Simulation summary

Compound; Space group; System; Functional; Remark; Result
Cu6Au3BeZn5; Imm2; slab: large; r²SCAN; −0.67 eV on another face; adsorption energy of CO by r2SCAN -1.06 eV
Ca2Pd3O5; Cmmm; -; r²SCAN; -; "shear modulus 59 GPa; Young's modulus 158 GPa"
tetragonal CaFe4B4; P4_2/n; -; r²SCAN; -; net moment 0.00 μB per atom
rhombohedral La9C48O8; R-3m; -; r2SCAN+rVV10; -; "elongation of the equilibrium shape 1; flatness of the equilibrium shape 5.54; share of the equilibrium shape on its main form of face 67 %; mean surface energy of the equilibrium shape 0.90 J/m²; formation energy of a 5 nm particle -0.662 eV per atom; sphericity of the equilibrium shape 0.61"
InGa4Sb5; Cmc21; -; HSE06; -; volume 30.1 Å³ per atom
trigonal Tl10Sr12O17; P-3m1; -; HSE06; -; energy of formation -1.90 eV per atom
tetragonal Ag7CuP8N16; P-4; -; r2SCANh; -; volume 10.8 Å³ per atom
trigonal ordered NaSe0.5S0.5(01-11); P-3m1; -; r2SCAN+rVV10; -; surface energy 0.46 J/m²
KC2Sb; P21/m; -; r²SCAN; -; volume 25.5 Å³ per atom
orthorhombic CsLiBa2Th4N3F13(001); Cmmm; -; r2SCAN+rVV10; -; "semilocal ionisation energy 1.58 eV; semilocal electron affinity -1.51 eV"
trigonal palladium ditelluride (PdTe2); P-3m1; (0001) facet; r²SCAN; -; surface energy 0.18 J/m²
Nb3Re; Fm-3m; interstitial H; r²SCAN; in a cell of 16 atoms; "binding energy of one added H atom 0.11 eV; volume that one added H atom takes up 3.0 Å³"
monoclinic Na11LiNb4O15(O2); Cm; -; HSE06; -; net moment 0.00 μB per atom
monoclinic GdSn2TaV8O28; Pc; -; r²SCAN; -; bulk modulus 31 GPa
cubic Pb2Pr2O7; Fd-3m; -; r²SCAN; 4f moments left out; net moment 0.00 μB per atom
rhombohedral Ca6Ir; R-3; -; r²SCAN; -; bulk modulus 18 GPa
YIrW3Se12; P312; -; HSE06+D3; -; energy of formation -0.32 eV per atom
Ta36CdSi17C18; P-6m2; -; r²SCAN; -; energy of formation -0.55 eV per atom
triclinic Si15As16P2S15; P1; -; rev-vdW-DF2; -; energy of formation -0.25 eV per atom
hexagonal ordered InSe0.75S0.25; P6_3mc; -; r2SCAN+rVV10; -; volume 28.7 Å³ per atom
tetragonal FeRuGe3; P-4c2; -; r²SCAN; -; energy of formation -0.06 eV per atom
rhombohedral CsSc11Te8Se8; R-3m; -; r2SCAN+rVV10; -; bulk modulus 23 GPa
AlB2-type MgB2; P6/mmm; -; r²SCAN; -; "surface energy of the lowest termination of the easiest face 1.06 J/m²; work function of the lowest termination of the easiest face 4.32 eV"
tetragonal Ir2SnSi2; I4/mmm; -; r2SCAN+rVV10; -; net moment 0.00 μB per atom